## orthorhombic Cu₂Ag₂EuBaGe₄ (C222, no. 21), ε = +2% along [001], all other strain components zero
r2SCAN results
remark: doubtful
mean density of states in a window of roughly ±0.2 eV centred on EF: 0.543 states/eV per atom

## orthorhombic intermetallic LaFeCuAl₅ (Imm2, no. 44), under +2.25% shear between [001] and [010]
r2SCAN results
mean density of states in a window of roughly ±0.2 eV centred on EF: 0.474 states/eV per atom
E(ε) − E(0): 1.496 meV/atom
τ_shear: 1.224 GPa

## trigonal Sc₉In₂GaN₃ (scandium indium gallium nitride) (P3̄m1, no. 164), at the lattice parameters of Ti₉In₂GaN₃
r2SCAN results
mean density of states in a window of roughly ±0.4 eV centred on EF: 0.360 states/eV per atom

## hcp lithium (P6₃/mmc, no. 194)
PBEsol results
Debye characteristic temperature from elastic data: 345.8 K
observed: Debye temperature = 355 K (hcp, calorimetric, low-temperature limit)

## orthorhombic copper(II) chromate (CuCrO₄) (Cmcm, no. 63)
PBEsol+DMFT results
largest paramagnetic-state d-shell local moment at long times: 0.880 μB
instantaneous d-shell moment (maximum over sites): 1.674 μB

## tetragonal bismuth oxybromide, ε_biax = -4.5% in the (001) plane
evGW0@r²SCAN results
computed VBM–CBM gap: 4.0 eV
observed: unstrained BiOBr (P4/nmm): band gap = 2.8 eV

## monoclinic Zr₅NbC₅ (zirconium niobium carbide) (C2/m, no. 12)
PBEsol results
remark: without LO-TO splitting
ω_max(Γ): 609 cm⁻¹

## tetragonal Ba₂Al₂O₅ (barium aluminum oxide) (P4/mmm, no. 123)
HSE06 results
elastic tensor component C33: 262.1 GPa
elastic tensor component C44: 85.67 GPa
Poisson's ratio from the Hill-averaged bulk and shear moduli: 0.269

## monoclinic Mg₆Te₅Se (C2/m, no. 12)
r2SCAN results
remark: doubtful
mh* (harmonic average over directions): 0.350 m_0

## orthorhombic MoCoNi₂Si₅ (molybdenum cobalt nickel silicide) (Imm2, no. 44)
PET-OMat-S (machine-learned potential) results
average volume per atom: 14 Å^3/atom

## MoAg (R-3m)
RPA@r²SCAN results
enthalpy of formation: 0.5 eV atom⁻¹

## tetragonal intermetallic IrAl₈ (I4/mmm, no. 139), at 20 GPa
mBEEF results
mean density of states in a window of roughly ±0.2 eV centred on EF: 0.373 states/eV per atom